orthorhombic AlGa₅Ru₆ (space group Pmmm), Va_Ru⁰ (next to 8 Ga), periodic cell with 24 atoms by r2SCAN -> density of states within about 0.4 eV of the Fermi level 0.691 states/eV per atom
monoclinic Ni₃Pd₂Pt₃Si₄ (space group Pm), Ge_Si (next to 2 Ni, 1 Pd and 4 Pt), substituted fraction x = 1/8 by r2SCAN -> density of states within about 0.4 eV of the Fermi level 0.194 states/eV per atom
tetragonal La₃Si₂ (space group P4/mbm) by PBEsol -> density of states within about 0.4 eV of the Fermi level 1.031 states/eV per atom
orthorhombic Cu₂Sb₂Sr (space group Cmme), Zn_Cu (4-fold site), substituted fraction x = 1/12 by PBEsol -> density of states within about 0.4 eV of the Fermi level 0.242 states/eV per atom